Computed values

Mg at the Σ = 9 (114)[11̄0] symmetric tilt grain boundary in fcc Ir, 0.8 solute atoms per nm² / r²SCAN (remark: this method missed its lab check; a lower structure may exist) / segregation energy at the most stable site, relative to the most stable site in bulk Ir (negative = bound) -0.73 eV